| Compound | Symmetry | Functional | Result |
|---|---|---|---|
| cubic K4ScNp3O12 (potassium scandium neptunium oxide) | Im-3m | r²SCAN shifted to the HSE06 gap | n_∞ 2.10; electronic contribution to the dielectric constant 4.41; RI at 589 nm 2.21; threshold energy for direct absorption of 1 per micrometer 2.70 eV; calculated onset energy in excess of the band gap E_g 0.22 eV; threshold energy for direct absorption of 10 per micrometer 2.89 eV |
| hexagonal SrReH9 (strontium rhenium hydride) | P6_3/mmc | r²SCAN shifted to the HSE06 gap | n_∞ 1.96; electronic contribution to the dielectric constant 3.84; RI at 589 nm 2.00; optical anisotropy Δn in the long-wavelength limit 0.054; birefringence Δn at 589 nm 0.061; reciprocal dispersive power 34 |
| monoclinic ordered In0.5Ga0.5F2 | C2/c | r²SCAN shifted to the HSE06 gap | n_∞ 1.76; electronic contribution to the dielectric constant 3.09; RI at 589 nm 1.82; optical anisotropy Δn in the long-wavelength limit 0.106; birefringence Δn at 589 nm 0.145; reciprocal dispersive power 16 |
| tetragonal TlCuCoCl4 (thallium copper cobalt chloride) | I-4 | r²SCAN+U+rVV10 shifted to the HSE06 gap | n_∞ 1.88; electronic contribution to the dielectric constant 3.53; RI at 589 nm 1.95; optical anisotropy Δn in the long-wavelength limit 0.100; birefringence Δn at 589 nm 0.121; reciprocal dispersive power 13 |
| rhombohedral CsNa2InBr6 (cesium sodium indium bromide) | R3 | r²SCAN+rVV10 shifted to the HSE06 gap | n_∞ 1.79; electronic contribution to the dielectric constant 3.20; RI at 589 nm 1.84; optical anisotropy Δn in the long-wavelength limit 0.002; birefringence Δn at 589 nm 0.003; reciprocal dispersive power 23 |
| PaCl5 | C2/c | r²SCAN+rVV10 shifted to the HSE06 gap | n_∞ 1.91; electronic contribution to the dielectric constant 3.64; RI at 589 nm 1.98; optical anisotropy Δn in the long-wavelength limit 0.032; birefringence Δn at 589 nm 0.024; reciprocal dispersive power 17 |
| orthorhombic RbHo2Cu3S5 (rubidium holmium copper sulfide) | Cmcm | r²SCAN shifted to the HSE06 gap | n_∞ 2.56; electronic contribution to the dielectric constant 6.58; RI at 589 nm 2.79; optical anisotropy Δn in the long-wavelength limit 0.090; birefringence Δn at 589 nm 0.132; threshold energy for direct absorption of 1 per micrometer 2.78 eV |
| C26H34Ag2N10O6 | P-1 | r²SCAN+rVV10 shifted to the HSE06 gap | n_∞ 1.76; electronic contribution to the dielectric constant 3.10; RI at 589 nm 1.80; optical anisotropy Δn in the long-wavelength limit 0.319; birefringence Δn at 589 nm 0.357; reciprocal dispersive power 25 |
| hexagonal NpHBr2 | P6_3/mmc | r²SCAN+rVV10 shifted to the HSE06 gap | n_∞ 2.06; electronic contribution to the dielectric constant 4.25; RI at 589 nm 2.12; optical anisotropy Δn in the long-wavelength limit 0.099; birefringence Δn at 589 nm 0.120; reciprocal dispersive power 24 |
| trigonal FrEuMo2O8 (francium europium molybdenum oxide) | P-3m1 | r²SCAN+U shifted to the HSE06 gap | n_∞ 1.68; electronic contribution to the dielectric constant 2.82; RI at 589 nm 1.70; optical anisotropy Δn in the long-wavelength limit 0.028; birefringence Δn at 589 nm 0.029; reciprocal dispersive power 42 |
| monoclinic C3H2F3N3S | P2_1/c | r²SCAN+rVV10 shifted to the HSE06 gap | n_∞ 1.71; electronic contribution to the dielectric constant 2.93; RI at 589 nm 1.75; optical anisotropy Δn in the long-wavelength limit 0.224; birefringence Δn at 589 nm 0.235; reciprocal dispersive power 23 |
| monoclinic SrTa2S6 (strontium tantalum sulfide) | C2/m | r²SCAN+rVV10 shifted to the HSE06 gap | n_∞ 2.72; electronic contribution to the dielectric constant 7.42; RI at 589 nm 3.23; optical anisotropy Δn in the long-wavelength limit 0.203; birefringence Δn at 589 nm 0.433; threshold energy for direct absorption of 1 per micrometer 2.20 eV |
| BaNd2S4 | Pnma | r²SCAN+rVV10 shifted to the HSE06 gap | n_∞ 2.40; electronic contribution to the dielectric constant 5.77; RI at 589 nm 2.54; optical anisotropy Δn in the long-wavelength limit 0.023; birefringence Δn at 589 nm 0.024; threshold energy for direct absorption of 1 per micrometer 3.10 eV |
| monoclinic Ba2SrY2Cu2PtO10 | C2/m | r²SCAN shifted to the HSE06 gap | n_∞ 2.03; electronic contribution to the dielectric constant 4.13; RI at 589 nm 2.08; optical anisotropy Δn in the long-wavelength limit 0.106; birefringence Δn at 589 nm 0.126; reciprocal dispersive power 30 |
| Pb(AsF6)F | P-1 | r²SCAN+rVV10 shifted to the HSE06 gap | n_∞ 1.63; electronic contribution to the dielectric constant 2.64; RI at 589 nm 1.64; optical anisotropy Δn in the long-wavelength limit 0.026; birefringence Δn at 589 nm 0.027; reciprocal dispersive power 56 |
| cubic Ra2MnZrO6 (radium manganese zirconium oxide) | Fm-3m | r²SCAN+U shifted to the HSE06 gap | n_∞ 2.30; electronic contribution to the dielectric constant 5.28; RI at 589 nm 2.41; reciprocal dispersive power 13; threshold energy for direct absorption of 1 per micrometer 3.21 eV; calculated onset energy in excess of the band gap E_g 0.03 eV |
| orthorhombic FrK4Cl5 (francium potassium chloride) | Immm | r²SCAN+rVV10 shifted to the HSE06 gap | n_∞ 1.56; electronic contribution to the dielectric constant 2.45; RI at 589 nm 1.58; optical anisotropy Δn in the long-wavelength limit 0.003; birefringence Δn at 589 nm 0.004; reciprocal dispersive power 49 |
| Rb3TlPu2Se6 | C2/m | r²SCAN+rVV10 shifted to the HSE06 gap | n_∞ 2.89; electronic contribution to the dielectric constant 8.37; RI at 589 nm 2.39; optical anisotropy Δn in the long-wavelength limit 0.792; birefringence Δn at 589 nm 0.499; threshold energy for direct absorption of 1 per micrometer 0.66 eV |
| tetragonal CaPb4Te5 (calcium lead telluride) | I4/mmm | r²SCAN shifted to the HSE06 gap+SOC | n_∞ 4.97; electronic contribution to the dielectric constant 24.7; RI at 589 nm 4.61; optical anisotropy Δn in the long-wavelength limit 0.624; birefringence Δn at 589 nm 0.543; threshold energy for direct absorption of 1 per micrometer 0.50 eV |
| monoclinic Ba2Bi2O5 (barium bismuth oxide) | P2_1/c | r²SCAN shifted to the HSE06 gap | n_∞ 2.17; electronic contribution to the dielectric constant 4.73; RI at 589 nm 2.27; optical anisotropy Δn in the long-wavelength limit 0.097; birefringence Δn at 589 nm 0.131; reciprocal dispersive power 17 |
| rhombohedral CsZn2SbBr8 | R-3 | r²SCAN shifted to the HSE06 gap+SOC | n_∞ 2.08; electronic contribution to the dielectric constant 4.31; RI at 589 nm 2.19; optical anisotropy Δn in the long-wavelength limit 0.011; birefringence Δn at 589 nm 0.015; reciprocal dispersive power 12 |
| RbLiPaBr6 | P-31c | r²SCAN+rVV10 shifted to the HSE06 gap | n_∞ 1.69; electronic contribution to the dielectric constant 2.86; RI at 589 nm 1.72; optical anisotropy Δn in the long-wavelength limit 0.013; birefringence Δn at 589 nm 0.014; reciprocal dispersive power 39 |
| triclinic C13H15ClMoO3 | P-1 | r²SCAN+rVV10 shifted to the HSE06 gap | n_∞ 1.85; electronic contribution to the dielectric constant 3.41; RI at 589 nm 1.91; optical anisotropy Δn in the long-wavelength limit 0.103; birefringence Δn at 589 nm 0.126; reciprocal dispersive power 15 |
| rhombohedral RbZn2In2F7 (rubidium zinc indium fluoride) | R32 | r²SCAN shifted to the HSE06 gap | n_∞ 1.78; electronic contribution to the dielectric constant 3.17; RI at 589 nm 1.91; optical anisotropy Δn in the long-wavelength limit 0.198; birefringence Δn at 589 nm 0.309; threshold energy for direct absorption of 1 per micrometer 2.95 eV |